Calculated properties

We ran DFT (PBEsol) on a neutral Ga-on-Fe antisite in hexagonal Fe3GaSn2 (P6/mmm) (36-atom cell) (remark: doubtful: the moment doesn't fit the electron count, so bands are partly filled on this k-mesh) and found that its total spin moment per cell is 3.31 Bohr magnetons and its maximum site-projected spin moment is 1.958 Bohr magnetons.
When the tetragonal V5Cr4Ni(101) surface (P4/mmm) (5.7 Å film) is calculated with DFT (r2SCAN), the calculated E_gap is 0.0 eV.
When the (110) surface of V5Mo4 (I4/mmm) (19.3 Å film) is calculated with r2SCAN+D3(BJ)-ATM, the vacuum work function is 4.8 eV.
We ran hybrid DFT (HSE06) on the hexagonal MgCdZnS3(10-10) surface (P63mc) (6.9 Å film) and found that its calculated E_gap is 1.3 eV.